Calculated properties

With GGA-PBEsol, we obtain for a 5-atom magnesium cluster supported on bare β-Si$_3$N$_4$(0001) (best structure from the search, no reaction with the substrate) (remark: the same calculation in r2SCAN+rVV10 missed its lab check; the surface is metastable, as it has a lower form; the flat form isn't level) an E$_{form}$ per atom (vs. bulk metal) of -1.33 eV, an E$_b$ = (E$_{slab}$ + n E$_{atom}$ − E$_{cluster}$/slab)/n of 3.04 eV and a splitting energy into 3-atom + 2-atom adsorbed clusters of -0.60 eV.